Calculated properties

* La4InTe3 (lanthanum indium telluride) (I4/mmm), neutral In interstitial, 32 atoms/cell: HSE06 hybrid DFT electronic DOS in a window of about ±0.4 eV centered on the Fermi energy 0.385 states/eV per atom